{"compound": "Zr3NbO8", "space_group": "P-4m2", "system": "-2% biaxial strain in the (001) plane", "method": "PET-OMAD-S (machine-learned potential)", "strain energy per atom [meV per atom]": 16.05, "average of the two in-plane principal stresses (tension taken as positive) [GPa]": -11.83}
{"compound": "Mg3Al4", "space_group": "C2/m", "system": "+1% biaxial strain in the (001) plane", "method": "EAM (force field)", "remark": "doubtful: it relaxed to a cell whose proportions differ from the given one's by over 8%", "strain energy per atom [meV per atom]": 0.916, "average of the two in-plane principal stresses (tension taken as positive) [GPa]": 0.760}